Simulation summary

A neutral Si vacancy in TiWSi (Pnma, orthorhombic) (vs. pure elements, 24 atoms/cell) was studied in r2SCAN+SOC, where its formation energy equals 3.75 eV.
A neutral Mg vacancy in Mg2RhSi (P6_3/mmc, hexagonal) (32-atom supercell) was studied in r2SCAN, where its mean outward shift of the defect site's first shell of neighbours equals -0.166 Å and its largest shift of a host atom equals 0.541 Å.
Within r2SCAN, Rh6Al2B(111) surface (Fm-3m, cubic) (9.0 Å slab) is found to have a mean distance to the nearest neighbour of 2.152 Å, a distance between the film's outermost nuclei of 6.675 Å and a shortest distance between two atoms of 1.983 Å.
YNi3Si3 (I4/mmm) was studied in LDA, where its density of states within about 0.4 eV of the Fermi level equals 0.380 states/eV per atom.
Within LDA, a two-dimensional (2D) nanosheet of ordered GaSe0.75S0.25 (Cm, monoclinic) (layer number N = 1) (remark: doubtful) is found to have an ionization energy of 6.14 eV.
NiPbF6(10-10) surface (R-3, rhombohedral) (4.5 Å slab) was studied in HISS, where its electron affinity equals 6.21 eV.
Within HSE06, YRuSb2(100) surface (P4/nmm, tetragonal) (13.0 Å slab) is found to have a work function of 4.00 eV.
Within LDA, a (0001) slab of CdO (cadmium oxide) (P6_3/mmc, hexagonal) (7.1 Å slab) is found to have a surface energy of 0.67 J/m². When CdO (Fm-3m) is measured, the mean surface energy is 0.5 J/m² (rough surface enthalpy from heat of dissolution of powder, heat of solution calorimetry).
Within PBEsol, ordered Zr2.5Ti0.5Zn2(110) surface (P4/mmm, tetragonal) (6.9 Å slab) is found to have a work function of 4.07 eV.
Within r2SCAN, ScMo2Al3In (Fmm2, orthorhombic) is found to have a volume of 17.3 Å³ per atom.
MnFeSi (P3m1, trigonal) was studied in MS1 (remark: not the ground state), where its largest spin moment on one atom equals 2.098 μB.
Within rVV10, neutral Te on the Bi site (site 1 of 2) in InBi4Te7 (P-3m1, trigonal) (36-atom supercell) (remark: doubtful: the average over energy may be far from the value at the Fermi level itself, and can even change the other way) is found to have a density of states within about 0.4 eV of the Fermi level of 0.267 states/eV per atom.